Calculated properties

formula & space group & method & result \\
\hline
Ta₃VB₄ & Pm & DFT (PBE) & D_calc 12.18 g/cm³; average nearest-neighbor distance 2.109 Å; cell parameter a 4.601 Å; unit-cell edge length b 3.124 Å; c-axis length 6.041 Å; angle β between the conventional lattice vectors a and c 90.60 deg \\
CoRuSi₂Ge₂ & R3̄m & PET-OMat-S (machine-learned potential) & B0 142 GPa \\